Simulation summary

Task: estimate the transition-state theory on optB88-vdW//r2SCAN+rVV10 (no better than guessing on published processes) result for the initial uptake of MoCl5 after the inhibitor bis(dimethylamino)dimethylsilane (100 Pa; a full layer wherever it stays) on bare Mo(110) surface versus a methylated amorphous SiO2 surface used to model SiOCH, with 2.8 Si-CH3 and 1.4 OH per nm² (precursor at 10 Pa) (remark: r2SCAN+rVV10 missed its lab check on sticking probabilities; first steps on ideal surfaces, not a film's selectivity; one patch of a glass that a learned potential made; the slab may have a lower form; this approach missed its lab check on selectivity; uptake on Mo(110) is rough).
Answer: orders of magnitude by which uptake on Mo(110) is faster than on SiOCH at 250 °C 17.7, orders of magnitude by which uptake on Mo(110) is faster than on SiOCH at 400 °C 14.9 and orders of magnitude by which uptake on Mo(110) is faster than on SiOCH at 550 °C 13.0